Ag2Ti4O9 (C2/m) was studied in DFT (r2SCAN), where its volume equals 12.4 Å³/atom.